Computed values

crystal  space group  case  functional  remark  result
Ga-on-As substitution close to the HfO<sub>2</sub>/GaAs(110) heterointerface  -  interface 1, upper (110) surface of GaAs adjoining HfO<sub>2</sub>: site 3.1 Å within GaAs, bonded to 4 Ga  TASK  one site in one model; a metastable level in HSE06; the same calculation in HSE06 missed its lab check  thermodynamic charge transition level ε(0/-1) referenced to the GaAs valence band maximum 0.58 eV; thermodynamic charge transition level ε(-1/-2) referenced to the GaAs valence band maximum 0.52 eV
gas-phase abstraction Si(CH3)3(N(CH3)2) + NH2 → Si(CH2)(CH3)2(N(CH3)2) + NH3  -  -  transition-state theory with Eckart tunneling on PW6B95-D3(BJ)//ωB97X-D3(BJ)  -  log₁₀ of the second-order rate constant (cm³ molecule⁻¹ s⁻¹) in the infinite-pressure limit at 100 °C -16.0; log₁₀ of the second-order rate constant (cm³ molecule⁻¹ s⁻¹) in the infinite-pressure limit at 200 °C -15.6; log₁₀ of the second-order rate constant (cm³ molecule⁻¹ s⁻¹) in the infinite-pressure limit at 300 °C -15.3; log₁₀ of the second-order rate constant (cm³ molecule⁻¹ s⁻¹) in the infinite-pressure limit at 400 °C -15.0
an extra Ru atom in amorphous Y2O3  -  charge +4, mean over cells' lowest sites  r2SCAN  this method missed its lab check; a learned potential made the glass  NN distance around Ru 1.85 Å
hydroxylated wurtzite ZnO(10-10) with 3.0 terminal OH, 3.0 bridging OH and 3.0 H<sub>2</sub>O per nm²  -  C atom (in C6H18N3Zr; bonded to 3 H and N; one of 6 alike) of the adsorbed product of the step O-H* + Zr(NMe2)4 → O-Zr(NMe2)3* + HNMe2, coverage = 0.75/nm2  PBEsol ΔSCF on r2SCAN+rVV10 geometries  its lab check passed, but had no case like this; the product may have lower forms  E<sub>B</sub>(C 1s) (adsorbate-free surface E<sub>vac</sub> = 0, calibrated to one experimental line) 289.88 eV
wurtzite AlN  -  Hg<sub>Al</sub> defect, charge 0, spin 1/2, about C3v symmetry, nucleus: N with 3 Al at 1.83 to 1.87 Å and 1 Hg at 2.16 Å, 3.54 Å from the atom with the most spin, mean of 3 alike  r2SCAN on HSE06 geometries  in a test radical the isotropic part was over 25% off the all-electron value  ¹⁴N Fermi contact hyperfine constant 2.31 MHz; axial part b of the ¹⁴N hyperfine interaction (A∥ = a<sub>iso</sub> + 2b) 3.25 MHz
bare W(110)  -  C atom (in C5H7O2; bonded to H and 2 C, and to W of the surface) of the adsorbed product of the step Cu(acac)2 → Cu(acac)* + acac*, coverage 0.88 per nm²  PBEsol ΔSCF on r2SCAN+rVV10 geometries  not checked against measurements; the product may have lower forms  C 1s BE shift from C with 4 bonded H neighbors in CH<sub>4</sub> vapor (WF of the adsorbate-free surface added) -1.60 eV
Pt  Fm-3m  I at a vacancy trap site, I adjacent to 12 Pt  r2SCAN  run without spin, though r2SCAN would give the crystal moments  QTAIM atomic charge q(I) 0.63 e; iodine atomic volume V from Bader partitioning 16.6 Å^3
monoclinic HfO<sub>2</sub> (P21/c) alloyed with Y and V at 9.38% and 9.38% of the metal sites, respectively  -  relaxed lattice parameters and positions (zero stress), one Hf<sub>26</sub>Y<sub>3</sub>V<sub>3</sub>O<sub>64</sub> SQS, no configurational averaging  r2SCAN  not checked against measurements  minimum pseudocubic lattice parameter 5.114 Å; intermediate-length cell edge in the pseudocubic setting 5.151 Å; longest pseudocubic axis 5.355 Å
clean In<sub>0.5</sub>Ga<sub>0.5</sub>As(110)  -  etch step CH3F(g) → CH3 (on 1 As) + F (on 1 Ga) (CH3F breaking its C-F bond), simulation box with 1.46 nm² in-plane area  HSE06-D3(BJ)//r2SCAN+rVV10  not checked against measurements; the alloy is an ordered stand-in  E<sub>a</sub> (from the adsorbed state) 0.82 eV; transition-state energy minus the sum of the isolated reactant energies 0.40 eV; back-reaction barrier 1.87 eV
the sublimation 1/2 Ti2(C8H13O3)2(OiPr)6(s) → TiC17H34O6(g) (C8H13O3 has SMILES CC([O-])=CC(=O)OC(C)(C)C)  -  molecular crystal, space group P-1, 2 formula units per primitive cell, hypothetical packing copied from the Zr analogue  PBE0-D4//rev-vdW-DF2  the same calculation in rev-vdW-DF2 missed its lab check on differences between like compounds  sublimation energy excluding zero-point and thermal contributions 107.6 kJ mol⁻¹; enthalpy of sublimation at 298 K, estimated as the static sublimation energy minus 2RT 102.7 kJ mol⁻¹
zinc-blende GaAs  -  Ta<sub>Ga</sub> defect, M<sub>tot</sub> = 1 μ_B at q = +1, M<sub>tot</sub> = 2 μ_B at q = 0  r2SCAN + one-dimensional multiphonon theory with HSE06 coupling  from an extrapolated curve; other routes probably dominate; such values missed their lab check badly, and real capture can be far faster  hole capture cross section by direct multiphonon emission at 300 K for the defect in charge state 0 3.2e-20 cm²
amorphous In-Ga-Zn oxide (In:Ga:Zn = 2:1:2)  -  In atom (neighbours O at 2.05, 2.08, 2.09 and 2.09 Å; nearest metal Zn at 3.15 Å; 4.49 Å from the defect) at an O vacancy with one H 3.6 Å away (charge 0; as H on metal; the missing O was bonded to 1 In, 1 Ga and 1 Zn; the metals nearest to the vacant site are In at 1.9 Å, In at 2.0 Å, In at 2.1 Å, In at 3.3 Å and In at 3.8 Å)  r2SCAN  not checked against measurements; a learned potential made the glass; this method's Ga and In couplings were 30 to 70% too small in two measured radicals; the isotropic part lacks core polarization; this form is never the stable one in HSE06  isotropic hyperfine interaction with the indium-115 nucleus 125 MHz; A<sub>min</sub>(¹¹⁵In) (hyperfine principal value of smallest magnitude) 122 MHz; intermediate-magnitude principal value of the ¹¹⁵In hyperfine tensor 123 MHz; ¹¹⁵In hyperfine interaction along the principal axis of strongest coupling 131 MHz
SiO<sub>2</sub>/4H-SiC(11-20) stack  -  Si atom (bonded to 3 O at 1.61 to 1.63 Å and 1 Si at 2.49 Å; 1.4 Å from the defect's centre; 4.6 Å into the amorphous SiO2 from the interface) at an O vacancy (charge 0; 3.9 Å into the amorphous SiO2 from the interface) in a stack  r2SCAN ΔSCF on HSE06 geometries  atoms' shifts narrowly missed their lab check; one small model of the interface; the frozen core made Si's shifts 12% too large in test molecules  E<sub>B</sub>(Si 2p, with defect) − E<sub>B</sub>(Si 2p, same atom without defect) -0.58 eV
Co  Fm-3m  in shear on (111) along [11-2], other stresses relaxed  r2SCAN  -  true (Cauchy) shear stress when sheared by 1.4% 1.00 GPa; true (Cauchy) shear stress when sheared by 3.5% 2.33 GPa; true (Cauchy) shear stress when sheared by 7% 3.91 GPa; true (Cauchy) shear stress when sheared by 8.8% 4.42 GPa
amorphous mixed oxide of indium, gallium and zinc in the atomic proportions 1:4:1  -  O atom (bonded to 2 Ga and 1 Zn; to 2 Ga and 2 Zn without the defect; 3.04 Å from the defect) at an O vacancy holding one H (charge -1; as H on metal; the missing O was bonded to 1 In, 1 Ga and 1 Zn; nearest metals Zn at 2.2 Å, Ga at 2.2 Å, In at 2.5 Å, Ga at 2.8 Å and Zn at 3.1 Å)  r2SCAN  not checked against measurements; a learned potential made the glass; it may ionize in a larger cell; metals trap two of the electrons, and in HSE06 such forms are almost never as stable as charge +1; without the cell's charged background, about 0.2 eV higher per unit of positive charge; with the core hole its sign may differ  initial-state contribution to the O 1s binding energy shift from the average over O atoms in the defect-free film 0.29 eV; initial-state ΔBE(O 1s) vs. the same atom without the defect -0.06 eV
gaseous PCl2(NHMe)  -  name: dichloro(methylamino)phosphine  G0W0@ωB97X-D3(BJ)//ωB97X-D3(BJ)  -  vertical ionization energy from occupied level 7 (counted from the HOMO, degenerate levels as one) 14.2 eV; vertical ionization energy from occupied level 8 (counted from the HOMO, degenerate levels as one) 14.4 eV; vertical ionization energy from occupied level 9 (counted from the HOMO, degenerate levels as one) 15.7 eV; vertical ionization energy from occupied level 10 (counted from the HOMO, degenerate levels as one) 15.9 eV; vertical ionization energy from occupied level 11 (counted from the HOMO, degenerate levels as one) 17.0 eV; vertical ionization energy from occupied level 12 (counted from the HOMO, degenerate levels as one) 19.6 eV
the reaction CH3C(CH2)NCHCH* → CH2C(CH2)NCHCH* + H* on Ni/Si-terminated NiSi(010) (axes b < a < c)  -  -  rev-vdW-DF2  -  d(C–H) at the transition state for the bond being cleaved 1.64 Å; ν<sub>imag</sub> of the transition state (magnitude, slab frozen) 736 cm^-1; q<sub>Bader</sub>(ads) at the TS -1.91 e; ZPE correction to the forward barrier -0.17 eV
h-BN  P6<sub>3</sub>/mmc  C<sub>B</sub>–N<sub>B</sub> pair, at the measured lattice, charge 0, spin 1/2, about C1 symmetry, nucleus: N with 2 N at 1.40 to 1.41 Å, part of the defect and with the most spin  HSE06  -  smallest-magnitude principal value of the ¹⁴N hyperfine tensor 1.02 MHz; principal component of A(¹⁴N) with the second-largest magnitude 2.55 MHz; largest-magnitude principal value of the ¹⁴N hyperfine tensor 124 MHz; core spin-polarisation contribution to the ¹⁴N Fermi contact term -40.4 MHz
substitutional Ga on an Si site near the amorphous SiO<sub>2</sub>/amorphous InGaZnO<sub>4</sub> interface  -  0.1 Å into the amorphous SiO2 from interface 1, at a site bonded to 4 O, Fermi level at the VBM of amorphous InGaZnO4, against α-Ga and Si  r2SCAN  one site in one model; not checked against measurements  ΔH<sub>f</sub> (q = 0) 4.84 eV; ΔH<sub>f</sub> (q = -1) 5.16 eV
reaction Co(acac)2* → Co(acac)* + acac* on Si-terminated CoSi2(111) precovered with 2.7 acac per nm²  -  1.49 nm² cell, acac: acetylacetonate  optB88-vdW//rev-vdW-DF2  the same calculation in rev-vdW-DF2 missed its lab check on clean surfaces' barriers; the barrier may be far too high, as the path may not begin at the reactant's lowest pose; the layer rearranges into a higher form than its reference, and a lower one may exist; the search may have missed a lower arrangement of the layer  TS energy vs. gas-phase reactant 0.55 eV
α-GaN  -  Zn<sub>Ga</sub>–Va<sub>Ga</sub> pair, M<sub>tot</sub> = 3 μ_B at q = -1, M<sub>tot</sub> = 2 μ_B at q = -2  r2SCAN  the spin is unsure; the pair isn't bound at some charges; such energies were too low in their lab check  vertical transition energy for radiative electron capture, initial charge state -1 0.75 eV; vertical defect-to-conduction-band transition energy, initial charge -2 1.49 eV; vertical optical emission energy, defect to valence band, charge -2 before capture 0.87 eV; optical ionization energy (vertical) for hole detrapping from charge -1 1.61 eV
In dangling bond with two P and one O back bonds near the interface between Al<sub>2</sub>O<sub>3</sub> and In-terminated InP(001)  -  0.4 Å into the InP from interface 2, the lower cation-terminated (001) face of InP against Al2O3, total charge 0, reaction: In-H → H in one of that atom's back bonds  HISS  one path at one site in one model; the bonds that change differ from those named; not checked against measurements  activation energy of the forward reaction 1.32 eV
SiHMe3 adsorbed on hydroxylated bixbyite In2O3(111), with 3.4 bridging OH per nm²  -  molecular adsorbate, areal density 0.56 nm⁻²  rev-vdW-DF2//r2SCAN+rVV10  not checked against measurements; at best metastable, as a reacted form is lower in r2SCAN+rVV10  adsorption energy (negative if bound) -0.57 eV
hydroxylated (-111) surface of monoclinic HfO<sub>2</sub> with 2.3 terminal OH/nm² and 2.3 bridging OH/nm²  -  band of the bend of OH bonded to two Hf (the higher in wavenumber of 2 such; one mode per cell) at the reacting site before the step OH* + MeSO3H → O3SMe* + H2O, computational cell 1.3 nm² in area  PBEsol  not checked against measurements; rough, from few k-points  IR intensity per cell summed over both in-plane directions 120 km/mol